At the PBEsol on HSE06 geometries level, Nb on Hf's site next to a vacancy of O in monoclinic HfO2 (P21/c) (charge -3, spin 1, on the O site with 3 Hf at a mean 2.08 Å, about C1 symmetry, nucleus: O with 2 Hf at 1.99 to 2.06 Å and 1 Nb at 2.10 Å, 2.1 Å from the atom with the most spin) (remark: the ground state is unsure) shows a ¹⁷O isotropic hyperfine coupling constant of 3.44 MHz, a uniaxial hyperfine constant b of the oxygen-17 nucleus (A∥ = a + 2b) of 1.37 MHz, a quadrupolar coupling constant χ of oxygen-17 of -1.09 MHz and a Voronoi spin population of the atom of 0.084 electrons.

According to harmonic transition-state theory on rev-vdW-DF2, the conversion of adsorbed HCHO to adsorbed CH₂ plus adsorbed oxygen on Ru(0001) covered beforehand by 2.9 TMM per nm² (1.02 nm² cell, tmm: trimethylenemethane) (remark: this method missed its lab check on clean surfaces' barriers) has a log10 kf(200 °C) in s⁻¹ of 1.7, a log10 kf(300 °C) in s⁻¹ of 3.7, a log10 kf(400 °C) in s⁻¹ of 5.2 and a log10 of the site-normalized backward rate constant in s⁻¹ at unit coverages, 300 °C of -4.2.

According to r2SCAN+rVV10, the etch step *AlF + HF(g) → *AlF-F + H (on 1 O) (HF splitting its H-F bond; once the site has reacted with 1 HF) on bare amorphous Al2O3 (at a site with one Al that starts bonded to F at 1.66, O at 1.71, O at 1.79 and O at 1.83 Å, 1.11 nm² cell) (remark: one patch of a glass that a learned potential made) has a change in outward dipole moment per cell from the initial surface to the adsorbed products of -0.36 e Å.

At the r2SCAN+rVV10 level, XeF₂ on hydroxylated β-Ga₂O₃(010) with 5.8 nm⁻² terminal and 5.8 nm⁻² bridging OH (coverage 0.73 per nm², reacted: split into Xe (unbound) and 2 × F (on Ga), 2 Xe-F bonds opened) (remark: not checked against measurements; other products may be lower) shows a reactive adsorption energy relative to the gas-phase molecule (negative = exothermic) of -1.47 eV.

According to transition-state theory with Eckart tunneling on r2SCAN-D4//ωB97X-D3(BJ), the homogeneous gas-phase protolytic reaction between WO(NH₂)₃Cl and NH₃ producing WO(NH₂)₄ and HCl (remark: the same calculation in ωB97M-V missed its lab check on rates) has a log₁₀ of the second-order rate constant (cm³ molecule⁻¹ s⁻¹) in the infinite-pressure limit at 100 °C of -23.0, a log₁₀ of the second-order rate constant (cm³ molecule⁻¹ s⁻¹) in the infinite-pressure limit at 200 °C of -20.1, a log₁₀ of the second-order rate constant (cm³ molecule⁻¹ s⁻¹) in the infinite-pressure limit at 300 °C of -18.3 and a log₁₀ of the second-order rate constant (cm³ molecule⁻¹ s⁻¹) in the infinite-pressure limit at 400 °C of -17.3.

According to PBEsol on r2SCAN+rVV10 geometries, a shorted capacitor of polar (Pca21) Hf0.5Zr0.5O2 (001) on Ti-ended TiN(111) and under Al(111) (8 cation planes thick, ordered alloy, rock-salt TiN and fcc Al strained to fit the film, abrupt single-domain model, polarization counted from cubic fluorite, polarized away from the top interface) (remark: not checked against measurements; the top electrode is strained by up to 6.9%; an electrode reconstructed; the film became distorted at an interface) has an out-of-plane internal field E_int in the film (positive if parallel to the polarization) of -4.6 MV/cm.

According to r2SCAN-D4/SMD//B3LYP-D4 with no outer waters, the aqueous conversion of [CdBr(H2O)5]⁺ (distorted octahedral, singlet) to [CdBr(H2O)4]⁺ (trigonal bipyramidal, singlet) (H₂O(l) used to balance the equation) (remark: not checked against measurements) has a ΔG° at 25 °C of 7.4 kJ mol⁻¹.

According to LAK on r2SCAN geometries, InSb (F-43m) with C replacing 6.25% of the In atoms (9.0×10²⁰ cm⁻³) (neutral dopant repeated periodically, cell clamped at the dopant-free r2SCAN+rVV10 lattice, SO coupling ignored) (remark: not checked against measurements; its carriers are neither clearly free nor bound; the conduction band edge is ill-defined) has a doping-induced shift of the lowest sublevel of the split conduction band edge (majority spin) of -0.882 eV, a majority-spin spectral weight of the lowest CBM sublevel of 55 %, a change in energy on doping of the second-lowest component of the split majority-spin conduction band edge of 0.893 eV and a spectral weight of the second-lowest component of the split conduction band edge, spin majority of 40 %.